DFT results

Co (space group P63/mmc), under a constant hydrostatic pressure of 4 GPa, in tension along [0001], other stresses relaxed, stress and strain counted from the hydrostatic state
functional: DFT-PBEsol
remark: past the first instability in PBEsol
smallest cobalt–cobalt separation at maximum stress between atoms that were neighbours at zero strain: 2.36 angstrom
largest separation of initially neighboring cobalt atoms at the highest stress reached: 2.86 angstrom